Calculated properties

crystal & space group & theory & result \\
\hline
RhYZn & Pnma, orthorhombic & r²SCAN & modulus of rigidity (G) 31 GPa; E 86 GPa \\
CsO$_{6}$W$_{2}$ & Fd$\bar{3}$m, cubic & r²SCAN & ρ 7.19 g/cm3; energy relative to competing phases 28 meV atom⁻¹; cohesive energy per atom 6.09 eV per atom; DOS at E$_{F}$ 0.49 per eV per atom \\